compound, symmetry, method, result, measured
breithauptite (nickel monoantimonide), P6_3/mmc, r2SCAN+rVV10, energy of formation -0.27 eV/atom, "formation enthalpy -66.2 kJ/mol, or -0.343 eV/atom (γ)"
Be11SiB2C4, Pmmn, r2SCAN+rVV10, energy of formation -0.17 eV/atom, -
cubic YH (yttrium monohydride), Fm-3m, r2SCAN, net moment 0.00 μB/atom, -
orthorhombic CrFe3O6, Cmc2_1, r2SCAN+U, energy of formation -1.81 eV/atom, -